* orthorhombic Si4 Ta1 Ti1 in #38, +1.5% biaxial strain parallel to (001): GGA-PBEsol N(E) within ~0.2 eV of E$_{F}$ 0.433 states/eV per atom, strain-induced change in total energy 5.867 meV atom⁻¹, average in-plane stress (σ$_{xx}$ + σ$_{yy}$)/2 (tensile > 0) 4.436 GPa